Computed values

According to DFT-r2SCAN, NdCuOTe (space group P4/nmm) has a distance to the next valence band of 0.00 eV. At the r²SCAN+rVV10 level, K4ICl3 (space group Cmmm) shows a distance to the next valence band of 0.26 eV.